Relaxed structures from a DFT study of a Ga vacancy near the interface of SiO2 on GaN(1-100)

They can include metastable forms and reference structures, such as a clean host or a free molecule. Learned potentials proposed many of the starting structures, and made any amorphous part.

A periodic cell (Ga79H4N80O70Si35, charge +2, net moment 1 μB), relaxed in r2SCAN:
268
Lattice="12.7344 0 0 0 10.3688 0 -0.7418 0.9081 25.2844" pbc="T T T"
N 10.851 4.614 0.246
Ga 10.715 2.723 0.411
N 1.483 4.83 0.422
Ga 1.574 2.895 0.537
Ga 12.513 5.73 0.532
N 4.587 4.889 0.624
Ga 1.472 8.14 0.604
N 1.474 10.114 0.59
N 7.747 4.657 0.653
Ga 10.934 7.981 0.67
Ga 7.738 8.06 0.657
N 10.864 9.907 0.66
Ga 4.647 2.933 0.787
Ga 4.586 8.112 0.785
N 4.641 10.064 0.792
Ga 7.734 2.744 0.929
N 7.717 10.026 0.867
Ga 12.534 0.168 1.542
Ga 9.365 5.378 1.515
N 12.586 7.38 1.539
N 3.017 2.293 1.634
Ga 6.194 5.473 1.628
Ga 2.985 5.552 1.57
N 9.366 7.318 1.578
Ga 9.341 0.223 1.734
Ga 3.021 0.337 1.682
N 9.433 2.167 1.695
N -0.048 2.288 1.65
N 6.186 7.411 1.667
N 2.948 7.479 1.669
Ga 6.167 0.292 1.822
N 6.139 2.234 1.808
N 12.625 2.946 2.687
N 2.981 4.832 3.388
N 9.376 4.768 3.376
Ga 9.35 7.99 3.443
Ga 12.555 7.962 3.413
N 12.534 9.927 3.37
Ga 9.435 2.794 3.537
Ga 2.947 2.855 3.494
N 6.171 4.814 3.452
Ga 6.178 8.032 3.519
Ga 2.983 8.087 3.496
N 9.36 9.917 3.508
N 2.977 10.018 3.473
Ga 6.162 2.857 3.601
N 6.161 9.973 3.589
Ga 1.347 0.304 4.363
Ga 10.969 0.26 4.401
N 1.42 2.202 4.365
N 4.55 2.23 4.426
N 7.772 2.204 4.417
Ga 7.743 5.425 4.393
Ga 4.608 5.461 4.396
N 10.974 7.341 4.372
N 1.385 7.389 4.409
N 4.558 7.402 4.41
N 7.783 7.364 4.401
Ga 7.785 0.248 4.456
Ga 4.55 0.278 4.457
N 10.856 2.121 4.492
Ga 1.673 5.532 4.543
Ga 10.677 5.484 4.539
Ga 1.343 2.799 6.173
Ga 10.94 2.776 6.232
N 1.371 4.779 6.219
N 4.563 4.801 6.215
N 7.773 4.78 6.215
N 10.942 4.764 6.237
N 10.961 9.942 6.227
N 1.371 9.982 6.197
Ga 4.55 2.835 6.267
Ga 7.78 2.813 6.269
Ga 4.56 8.031 6.275
Ga 7.769 8.016 6.264
Ga 10.97 8.021 6.274
Ga 1.377 8.052 6.29
N 4.55 9.976 6.258
N 7.767 9.962 6.264
N 2.949 2.203 7.139
N -0.209 2.188 7.162
N 6.163 2.197 7.151
N 9.344 2.188 7.216
Ga -0.21 5.429 7.183
Ga 2.993 5.432 7.195
Ga 6.172 5.424 7.16
Ga 9.33 5.41 7.213
N -0.186 7.371 7.204
N 2.963 7.382 7.194
N 6.159 7.374 7.156
N 9.373 7.358 7.151
Ga -0.202 10.606 7.171
Ga 2.952 10.621 7.166
Ga 6.156 10.609 7.167
Ga 9.37 10.607 7.169
Ga -0.221 2.82 8.994
Ga 2.959 2.819 8.977
Ga 6.166 2.826 8.999
N -0.217 4.781 8.996
N 2.96 4.781 8.987
N 6.171 4.783 8.983
N 9.351 4.769 9.018
Ga 6.147 8.01 9.016
Ga 9.373 8.01 9.005
N -0.2 9.955 8.992
N 2.957 9.964 8.984
N 6.147 9.957 8.977
N 9.355 9.959 8.99
Ga 9.338 2.814 9.051
Ga -0.174 8.012 9.084
Ga 2.962 8.023 9.076
N 1.371 2.166 9.868
N 4.565 2.174 9.866
Ga 1.371 5.445 9.93
Ga 4.568 5.43 9.898
N 7.766 7.345 9.859
Ga 4.553 10.583 9.918
Ga 7.738 10.611 9.887
Ga 10.948 10.598 9.923
N 7.732 2.197 9.963
N 10.937 2.187 9.951
Ga 7.76 5.394 9.956
Ga 10.934 5.4 9.972
N 4.555 7.379 9.981
N 10.956 7.353 9.951
Ga 1.383 10.571 9.951
N 1.407 7.388 10.082
Ga 4.55 2.826 11.677
Ga 1.376 2.852 11.654
N 1.359 4.815 11.727
N 4.562 4.785 11.688
Ga 7.772 8.018 11.656
N 4.53 9.942 11.73
N 10.948 9.937 11.73
N 7.721 9.961 11.679
Ga 7.707 2.815 11.832
Ga 10.941 2.831 11.797
N 7.777 4.757 11.797
N 10.908 4.779 11.809
Ga 10.958 7.99 11.784
N 1.387 9.918 11.767
Ga 4.574 8.01 11.864
Ga 1.417 8.001 12.04
N 2.949 2.209 12.532
N -0.164 2.131 12.626
N 6.249 7.315 12.616
Ga 9.325 10.566 12.608
N 6.085 2.12 12.73
N 9.335 2.131 12.652
Ga 2.983 5.396 12.668
Ga 6.145 5.36 12.674
N 9.32 7.399 12.651
Ga -0.203 10.532 12.707
Ga 6.133 10.528 12.678
Ga 2.962 10.599 12.735
Ga -0.215 5.353 12.766
Ga 9.334 5.419 12.806
N -0.242 7.306 12.908
N 3.098 7.349 13.122
H 9.361 2.411 13.635
Si 2.892 2.847 14.18
O 2.882 4.434 14.168
O 5.994 4.385 14.197
O 6.09 9.516 14.198
O 9.168 9.751 14.2
H 2.891 10.251 14.208
Si 0.033 2.747 14.262
Si 5.755 2.813 14.341
O -0.198 4.329 14.268
Si 6.372 7.944 14.268
Si 9.22 8.155 14.265
O -0.232 9.598 14.277
Si 12.152 8.055 14.518
O 9.406 4.952 14.562
O 1.504 2.286 14.801
O 4.27 2.335 14.835
Si 3.633 7.45 14.914
O 7.831 7.573 14.896
O 10.608 7.715 14.941
O 5.212 7.051 14.954
O 11.646 1.913 15.07
O 6.673 2.112 15.436
O 3.683 8.888 15.707
O 0.181 7.36 15.751
O 2.862 6.415 15.883
Si 9.311 4.673 16.141
Si 11.341 2.285 16.608
O 10.34 3.519 16.612
O 7.866 4.097 16.554
Si 7.24 2.655 16.843
O 8.2 1.42 17.183
O 9.576 5.895 17.163
O -0.013 2.736 17.305
Si 3.892 9.145 17.31
O 10.758 1.012 17.412
Si 0.095 7.572 17.367
Si 2.776 6.397 17.514
O 0.397 9.151 17.57
O 2.798 10.283 17.683
O 1.229 6.574 17.956
O 3.614 7.698 18.007
O 5.288 9.609 18.022
O 6.248 2.902 18.081
Si 9.347 1.032 18.202
O 3.397 5.082 18.222
O 11.459 7.285 18.157
Si 10.093 6.522 18.545
Si 1.424 9.98 18.483
Si 0.393 2.491 18.845
O 9.076 9.977 18.841
O 0.787 0.951 19.073
O 8.92 7.465 19.131
O 1.588 3.468 19.18
O 9.387 2.175 19.353
O 4.095 2.752 19.395
Si 3.067 3.987 19.377
Si 5.684 2.521 19.532
Si 5.624 9.818 19.618
O 1.792 9.011 19.704
O 11.917 2.865 19.833
O 10.405 5.52 19.816
Si 8.549 8.85 19.843
O 6.013 0.992 19.895
O 6.942 8.959 20.067
Si 10.542 2.349 20.465
O 4.31 9.492 20.541
O 6.312 3.418 20.749
Si 2.893 8.745 20.826
O 3.128 4.603 20.87
O 3.209 7.18 20.896
O 8.104 5.342 21.046
O 10.8 0.905 21.128
Si 9.694 5.05 21.186
O 9.421 9.001 21.237
O 5.433 5.85 21.252
O 10.001 3.487 21.479
Si 6.648 4.803 21.496
Si 3.829 5.867 21.53
O 12.065 8.944 21.787
Si 10.691 9.828 21.82
O 2.074 9.132 22.172
O 10.274 5.787 22.567
Si 0.591 9.275 22.784
O 6.767 4.739 23.136
O 3.442 5.821 23.127
O 0.298 10.86 23.123
O 10.514 10.196 23.407
O 2.637 0.958 23.823
O 8.257 11.09 23.796
O 8.246 6.773 23.896
O 5.462 11.158 23.861
Si 9.804 6.411 23.961
O 5.62 6.871 24.107
Si 1.096 1.323 24.216
Si 6.902 5.927 24.203
O 0.544 8.436 24.184
Si 9.8 0.967 24.267
O 10.285 2.513 24.319
O 0.745 2.885 24.284
Si 4.032 6.671 24.35
H 7.04 8.794 24.432
Si 6.902 1.231 24.512
Si 4.052 1.366 24.467
O 4.103 2.963 24.517
O 10.667 7.698 24.482
O 3.466 8.149 24.519
O 7.071 2.803 24.639
H 1.051 5.967 24.753

A periodic cell (Ga79H4N80O70Si35, charge +3), relaxed in HSE06:
268
Lattice="12.7344 0 0 0 10.3688 0 -0.7418 0.9081 25.2844" pbc="T T T"
Ga 10.462 2.731 0.209
N 10.803 4.599 0.192
Ga 1.826 2.994 0.36
N 1.495 4.869 0.384
Ga 12.485 5.728 0.471
N 7.729 4.663 0.648
N 4.577 4.895 0.642
Ga 1.495 8.096 0.581
N 10.849 9.89 0.641
N 1.476 10.09 0.588
Ga 10.902 7.954 0.654
Ga 7.723 8.071 0.651
Ga 4.682 2.952 0.835
Ga 4.588 8.119 0.786
N 4.632 10.076 0.783
Ga 7.703 2.756 0.947
N 7.71 10.042 0.858
Ga 9.345 5.382 1.513
N 12.576 7.374 1.517
Ga 12.535 10.305 1.513
N 3.005 2.303 1.632
Ga 6.192 5.494 1.635
Ga 3.002 5.575 1.607
N 9.348 7.32 1.571
Ga 9.331 0.233 1.73
Ga 3.017 0.334 1.688
N 9.417 2.176 1.681
N 6.179 7.427 1.67
N 2.951 7.49 1.678
Ga 6.162 0.283 1.826
N 6.139 2.226 1.826
N 12.536 2.277 1.88
N 12.514 2.972 2.752
N 2.981 4.835 3.398
N 6.178 4.819 3.448
N 9.383 4.777 3.367
Ga 12.561 7.936 3.426
Ga 9.349 8 3.445
N 12.55 9.916 3.363
Ga 9.441 2.805 3.534
Ga 2.947 2.857 3.531
Ga 6.18 8.037 3.532
Ga 2.988 8.097 3.512
N 9.369 9.93 3.497
N 2.988 10.025 3.47
Ga 6.178 2.863 3.622
N 6.167 9.977 3.588
Ga 1.374 0.32 4.389
Ga 10.978 0.267 4.397
N 10.914 2.149 4.44
N 1.45 2.201 4.412
N 4.568 2.236 4.425
N 7.796 2.207 4.414
Ga 7.745 5.432 4.398
Ga 4.621 5.463 4.41
N 10.972 7.349 4.363
N 1.393 7.388 4.41
N 4.561 7.403 4.411
N 7.788 7.37 4.397
Ga 7.792 0.25 4.462
Ga 4.56 0.284 4.467
Ga 1.708 5.544 4.587
Ga 10.654 5.505 4.558
Ga 1.378 2.793 6.204
Ga 10.967 2.777 6.218
N 1.389 4.78 6.239
N 4.574 4.801 6.218
N 7.786 4.785 6.211
N 10.955 4.767 6.229
N 1.384 9.979 6.202
N 10.974 9.954 6.213
Ga 4.564 2.835 6.281
Ga 7.797 2.817 6.276
Ga 4.569 8.032 6.287
Ga 7.778 8.018 6.272
Ga 10.98 8.031 6.282
Ga 1.387 8.055 6.307
N 4.561 9.977 6.257
N 7.779 9.964 6.259
N 6.182 2.198 7.147
N 9.384 7.36 7.144
N -0.194 2.191 7.161
N 2.978 2.202 7.164
N 9.37 2.191 7.195
Ga -0.199 5.43 7.193
Ga 3.009 5.431 7.217
Ga 6.184 5.425 7.168
Ga 9.342 5.411 7.221
N -0.181 7.373 7.2
N 2.974 7.381 7.195
N 6.17 7.375 7.153
Ga -0.188 10.61 7.177
Ga 2.967 10.621 7.18
Ga 6.168 10.609 7.173
Ga 9.382 10.609 7.171
Ga -0.208 2.819 9
Ga 2.978 2.817 8.999
Ga 6.18 2.824 9.005
Ga 9.357 2.812 9.046
N -0.206 4.781 8.997
N 2.975 4.78 8.998
N 6.182 4.781 8.981
N 9.364 4.767 9.015
Ga 6.158 8.008 9.022
Ga 9.385 8.008 9.01
N -0.189 9.954 8.989
N 2.97 9.961 8.988
N 6.159 9.955 8.975
N 9.369 9.959 8.982
Ga -0.163 8.011 9.091
Ga 2.974 8.021 9.088
N 1.383 2.164 9.87
N 4.586 2.171 9.875
N 10.95 2.186 9.946
Ga 1.383 5.442 9.938
Ga 4.582 5.428 9.908
N 7.777 7.344 9.855
N 10.966 7.352 9.949
Ga 4.567 10.58 9.925
Ga 7.751 10.609 9.887
Ga 10.96 10.596 9.925
N 7.75 2.195 9.953
Ga 7.771 5.391 9.958
Ga 10.945 5.398 9.977
N 4.568 7.377 9.981
Ga 1.394 10.569 9.956
N 1.417 7.386 10.08
Ga 1.387 2.85 11.66
Ga 4.566 2.823 11.688
N 1.37 4.813 11.729
N 4.574 4.781 11.691
Ga 7.781 8.016 11.657
N 4.543 9.938 11.73
N 10.96 9.934 11.725
N 7.732 9.958 11.673
Ga 7.72 2.811 11.83
Ga 10.954 2.828 11.798
N 7.786 4.753 11.79
N 10.917 4.776 11.809
Ga 10.968 7.988 11.788
N 1.397 9.914 11.766
Ga 4.587 8.006 11.87
Ga 1.427 7.998 12.047
N 2.96 2.206 12.531
N -0.153 2.128 12.626
N 9.347 2.125 12.642
N 6.261 7.309 12.612
N 9.329 7.396 12.645
Ga 9.336 10.561 12.603
N 6.103 2.115 12.732
Ga 2.995 5.389 12.672
Ga 6.157 5.354 12.675
Ga -0.193 10.529 12.705
Ga 6.146 10.523 12.679
Ga 2.974 10.597 12.734
Ga -0.204 5.35 12.767
Ga 9.34 5.418 12.803
N -0.231 7.303 12.904
N 3.109 7.344 13.117
H 9.371 2.403 13.623
Si 2.903 2.841 14.179
O 2.891 4.425 14.166
O 6 4.376 14.19
O 6.101 9.508 14.189
O 9.175 9.744 14.19
H 2.9 10.244 14.211
Si 0.048 2.745 14.261
Si 5.764 2.809 14.342
O -0.188 4.322 14.261
Si 6.383 7.94 14.264
Si 9.226 8.152 14.258
O -0.226 9.59 14.268
Si 12.156 8.053 14.513
O 9.37 4.947 14.555
O 1.515 2.284 14.798
O 4.28 2.327 14.826
O 5.221 7.047 14.944
Si 3.645 7.446 14.91
O 7.84 7.573 14.888
O 10.615 7.711 14.927
O 11.663 1.913 15.068
O 6.67 2.119 15.45
O 3.696 8.879 15.704
O 0.179 7.365 15.751
O 2.872 6.412 15.876
Si 9.282 4.669 16.13
Si 11.321 2.289 16.594
O 10.299 3.5 16.577
O 7.841 4.109 16.575
Si 7.217 2.667 16.861
O 9.572 5.887 17.146
O 8.166 1.431 17.219
O -0.062 2.763 17.325
Si 3.886 9.135 17.305
O 10.735 1.008 17.378
Si 0.09 7.56 17.366
Si 2.773 6.392 17.504
O 0.387 9.133 17.593
O 2.787 10.269 17.667
O 1.228 6.564 17.943
O 3.601 7.694 18.005
O 5.272 9.602 18.032
O 6.221 2.916 18.095
Si 9.343 1.031 18.191
O 3.393 5.086 18.226
O 11.457 7.261 18.155
Si 10.082 6.516 18.523
Si 1.421 9.978 18.476
Si 0.381 2.494 18.844
O 9.087 9.974 18.83
O 0.784 0.955 19.045
O 8.912 7.462 19.111
O 1.575 3.472 19.167
O 9.415 2.16 19.352
O 4.075 2.766 19.422
Si 3.047 3.997 19.376
Si 5.66 2.523 19.539
Si 5.618 9.818 19.618
O 1.799 9.04 19.719
O 10.372 5.51 19.797
Si 8.545 8.847 19.817
O 5.987 0.995 19.899
O 11.938 2.847 19.88
O 6.945 8.971 20.057
Si 10.547 2.344 20.475
O 4.321 9.484 20.562
O 6.289 3.408 20.769
Si 2.896 8.759 20.833
O 3.083 4.618 20.872
O 3.191 7.195 20.939
O 8.073 5.332 21.048
O 10.784 0.911 21.172
Si 9.663 5.041 21.159
O 9.421 8.989 21.214
O 5.4 5.836 21.277
O 9.984 3.489 21.472
Si 6.62 4.795 21.498
Si 3.797 5.866 21.539
O 12.061 8.937 21.774
Si 10.681 9.812 21.8
O 2.073 9.156 22.182
O 10.234 5.79 22.544
Si 0.583 9.257 22.768
O 6.749 4.743 23.146
O 3.413 5.81 23.147
O 0.273 10.831 23.146
O 10.492 10.14 23.402
O 2.616 1.019 23.831
O 8.24 11.065 23.787
O 5.459 0.874 23.867
Si 9.762 6.419 23.924
O 8.211 6.799 23.888
O 5.593 6.879 24.118
Si 9.785 0.926 24.233
Si 1.067 1.302 24.22
Si 6.876 5.941 24.196
O 0.533 8.402 24.167
O 10.274 2.468 24.274
O 0.638 2.856 24.303
Si 4.01 6.668 24.356
H 7.001 8.811 24.42
Si 6.913 1.254 24.511
Si 4.037 1.406 24.476
O 4.069 3.002 24.546
O 10.647 7.682 24.469
O 3.436 8.138 24.54
O 7.187 2.82 24.655
H 1.056 6.112 24.744

A periodic cell (Ga79H4N80O70Si35, charge +3), relaxed in HSE06:
268
Lattice="12.7344 0 0 0 10.3688 0 -0.7418 0.9081 25.2844" pbc="T T T"
Ga 10.461 2.73 0.209
N 10.803 4.598 0.192
Ga 1.827 2.994 0.359
N 1.495 4.868 0.385
Ga 12.485 5.728 0.472
N 7.729 4.663 0.647
N 4.577 4.895 0.642
Ga 1.494 8.096 0.581
N 10.849 9.89 0.641
N 1.476 10.09 0.588
Ga 10.902 7.955 0.654
Ga 7.723 8.071 0.651
Ga 4.682 2.951 0.835
Ga 4.588 8.119 0.786
N 4.632 10.075 0.783
Ga 7.703 2.755 0.946
N 7.71 10.042 0.858
Ga 9.345 5.382 1.513
N 12.576 7.373 1.517
Ga 12.534 10.308 1.514
N 3.006 2.302 1.632
Ga 6.192 5.493 1.635
Ga 3.002 5.575 1.607
N 9.348 7.32 1.57
Ga 9.331 0.233 1.729
Ga 3.017 0.334 1.688
N 9.417 2.176 1.68
N 6.179 7.427 1.67
N 2.95 7.49 1.677
Ga 6.162 0.282 1.826
N 6.139 2.225 1.826
N 12.534 2.265 1.879
N 12.514 2.963 2.75
N 2.981 4.835 3.398
N 6.178 4.819 3.448
N 9.383 4.777 3.367
Ga 12.561 7.936 3.425
Ga 9.349 8 3.444
N 12.55 9.915 3.363
Ga 9.441 2.805 3.534
Ga 2.947 2.857 3.531
Ga 6.18 8.037 3.531
Ga 2.988 8.097 3.511
N 9.369 9.93 3.497
N 2.987 10.025 3.47
Ga 6.179 2.862 3.622
N 6.167 9.977 3.588
Ga 1.373 0.319 4.388
Ga 10.978 0.267 4.396
N 10.914 2.149 4.44
N 1.45 2.201 4.412
N 4.568 2.235 4.425
N 7.796 2.207 4.414
Ga 7.745 5.431 4.398
Ga 4.621 5.462 4.41
N 10.972 7.348 4.363
N 1.393 7.388 4.41
N 4.561 7.403 4.41
N 7.789 7.37 4.396
Ga 7.792 0.249 4.461
Ga 4.56 0.284 4.467
Ga 1.709 5.544 4.587
Ga 10.654 5.505 4.558
Ga 1.378 2.792 6.204
Ga 10.967 2.777 6.218
N 1.389 4.78 6.239
N 4.574 4.801 6.218
N 7.786 4.784 6.211
N 10.955 4.766 6.229
N 1.384 9.978 6.202
N 10.974 9.954 6.212
Ga 4.564 2.835 6.281
Ga 7.797 2.817 6.276
Ga 4.569 8.032 6.286
Ga 7.778 8.018 6.272
Ga 10.98 8.031 6.281
Ga 1.387 8.055 6.307
N 4.561 9.977 6.257
N 7.779 9.964 6.259
N 6.182 2.198 7.147
N 9.384 7.36 7.144
N -0.195 2.191 7.161
N 2.978 2.201 7.163
N 9.37 2.191 7.195
Ga -0.199 5.43 7.193
Ga 3.009 5.431 7.217
Ga 6.184 5.424 7.168
Ga 9.342 5.411 7.221
N -0.181 7.373 7.199
N 2.974 7.381 7.195
N 6.17 7.374 7.153
Ga -0.188 10.609 7.177
Ga 2.967 10.621 7.18
Ga 6.168 10.609 7.173
Ga 9.382 10.608 7.171
Ga -0.208 2.819 9
Ga 2.978 2.817 8.998
Ga 6.18 2.824 9.004
Ga 9.357 2.812 9.046
N -0.206 4.781 8.997
N 2.975 4.779 8.998
N 6.182 4.781 8.981
N 9.364 4.767 9.015
Ga 6.158 8.008 9.022
Ga 9.385 8.008 9.01
N -0.189 9.953 8.989
N 2.97 9.961 8.988
N 6.159 9.955 8.975
N 9.369 9.958 8.982
Ga -0.163 8.011 9.091
Ga 2.974 8.021 9.088
N 1.383 2.164 9.87
N 4.586 2.171 9.875
N 10.95 2.186 9.946
Ga 1.383 5.442 9.938
Ga 4.582 5.427 9.908
N 7.778 7.343 9.855
N 10.966 7.351 9.949
Ga 4.567 10.58 9.924
Ga 7.751 10.609 9.887
Ga 10.96 10.596 9.925
N 7.75 2.194 9.952
Ga 7.771 5.391 9.958
Ga 10.945 5.398 9.977
N 4.568 7.377 9.98
Ga 1.394 10.569 9.956
N 1.417 7.386 10.08
Ga 1.387 2.849 11.66
Ga 4.566 2.823 11.688
N 1.371 4.812 11.729
N 4.574 4.781 11.691
Ga 7.781 8.015 11.657
N 4.543 9.937 11.73
N 10.96 9.934 11.725
N 7.733 9.958 11.673
Ga 7.72 2.811 11.829
Ga 10.954 2.827 11.798
N 7.786 4.753 11.79
N 10.917 4.776 11.809
Ga 10.968 7.988 11.788
N 1.397 9.913 11.766
Ga 4.587 8.006 11.87
Ga 1.427 7.998 12.047
N 2.96 2.206 12.531
N -0.153 2.128 12.626
N 9.347 2.125 12.642
N 6.261 7.309 12.612
N 9.329 7.396 12.645
Ga 9.336 10.561 12.603
N 6.103 2.115 12.731
Ga 2.995 5.388 12.672
Ga 6.157 5.354 12.675
Ga -0.192 10.529 12.705
Ga 6.146 10.523 12.678
Ga 2.974 10.596 12.733
Ga -0.204 5.35 12.766
Ga 9.34 5.417 12.803
N -0.231 7.303 12.904
N 3.109 7.344 13.116
H 9.371 2.403 13.623
Si 2.903 2.841 14.179
O 2.891 4.425 14.166
O 6.001 4.376 14.19
O 6.101 9.507 14.189
O 9.175 9.743 14.19
H 2.901 10.243 14.211
Si 0.048 2.745 14.261
Si 5.765 2.809 14.341
O -0.188 4.322 14.261
Si 6.383 7.94 14.263
Si 9.226 8.152 14.258
O -0.226 9.59 14.267
Si 12.156 8.053 14.513
O 9.369 4.945 14.556
O 1.515 2.283 14.798
O 4.281 2.326 14.825
O 5.221 7.047 14.944
Si 3.645 7.445 14.909
O 7.84 7.573 14.888
O 10.615 7.711 14.927
O 11.662 1.913 15.068
O 6.671 2.119 15.45
O 3.695 8.878 15.704
O 0.179 7.366 15.751
O 2.872 6.412 15.876
Si 9.283 4.668 16.131
Si 11.321 2.288 16.594
O 10.302 3.502 16.578
O 7.843 4.107 16.576
Si 7.216 2.666 16.861
O 9.571 5.888 17.146
O 8.163 1.428 17.221
O -0.061 2.757 17.325
Si 3.887 9.134 17.305
O 10.732 1.007 17.376
Si 0.09 7.56 17.366
Si 2.773 6.392 17.503
O 0.386 9.133 17.594
O 2.787 10.267 17.667
O 1.228 6.564 17.943
O 3.602 7.692 18.005
O 5.272 9.601 18.032
O 6.218 2.916 18.093
Si 9.342 1.03 18.191
O 3.392 5.085 18.225
O 11.457 7.261 18.155
Si 10.081 6.516 18.523
Si 1.421 9.977 18.476
Si 0.382 2.491 18.845
O 9.089 9.973 18.832
O 0.786 0.954 19.048
O 8.912 7.461 19.112
O 1.574 3.472 19.167
O 9.414 2.16 19.351
O 4.075 2.766 19.424
Si 3.046 3.996 19.376
Si 5.66 2.522 19.538
Si 5.618 9.818 19.617
O 1.8 9.037 19.718
O 10.372 5.509 19.797
Si 8.545 8.846 19.818
O 5.987 0.994 19.898
O 11.937 2.845 19.879
O 6.945 8.971 20.056
Si 10.546 2.343 20.474
O 4.321 9.485 20.561
O 6.29 3.407 20.768
Si 2.897 8.76 20.833
O 3.081 4.619 20.872
O 3.192 7.196 20.942
O 8.073 5.332 21.047
O 10.783 0.91 21.172
Si 9.663 5.041 21.159
O 9.42 8.987 21.215
O 5.4 5.834 21.277
O 9.983 3.488 21.472
Si 6.62 4.794 21.498
Si 3.796 5.865 21.54
O 12.061 8.937 21.774
Si 10.68 9.811 21.801
O 2.072 9.158 22.181
O 10.234 5.789 22.544
Si 0.583 9.258 22.768
O 6.751 4.743 23.146
O 3.413 5.808 23.148
O 0.273 10.832 23.146
O 10.492 10.14 23.402
O 2.615 1.019 23.831
O 8.239 11.063 23.787
O 5.458 0.873 23.867
Si 9.762 6.419 23.924
O 8.211 6.799 23.888
O 5.593 6.878 24.117
Si 9.785 0.925 24.233
Si 1.067 1.302 24.22
Si 6.876 5.941 24.195
O 0.534 8.402 24.166
O 10.273 2.468 24.273
O 0.638 2.856 24.302
Si 4.01 6.667 24.356
H 7 8.81 24.42
Si 6.912 1.254 24.511
Si 4.037 1.405 24.476
O 4.069 3.002 24.547
O 10.648 7.681 24.469
O 3.436 8.137 24.54
O 7.186 2.819 24.654
H 1.055 6.112 24.744
